[SCAN+rVV10] TiPt2Al [P4/mmm]: density of states within about 0.4 eV of the Fermi energy = 0.698 states/eV per atom